Simulation summary

When a (010)-oriented LaCuO₃ surface (Ibca, orthorhombic) is calculated with r²SCAN+U, the specific surface energy is 0.96 J/m^2. We ran DFT-r2SCAN on a (101)-oriented Mo₄ReSi₃ surface (I4/mcm, tetragonal) and found that its specific surface energy is 2.35 J/m^2. We ran r²SCAN+U on a (01-2)-oriented CaMn₄O₅ surface (P-1, triclinic) and found that its specific surface energy is 0.78 J/m^2. We ran r²SCAN+rVV10 on a (001)-oriented MgSb₂ surface (Immm, orthorhombic) and found that its specific surface energy is 0.48 J/m^2. We ran DFT-r2SCAN on a (01-11)-oriented Mg₆Cd₂SeS₇ surface (P3m1, trigonal) (remark: may be polar) and found that its specific surface energy is 0.65 J/m^2. We ran DFT-r2SCAN on the (211) surface of Hf3As4 (I-43d) and found that its specific surface energy is 0.89 J/m^2. When the (02-21) surface of ThVN3 (R3c) is calculated with DFT-r2SCAN, the specific surface energy is 1.52 J/m^2. When a (11-20)-oriented BaHfS₃ surface (R-3, rhombohedral) is calculated with DFT-r2SCAN, the specific surface energy is 0.45 J/m^2.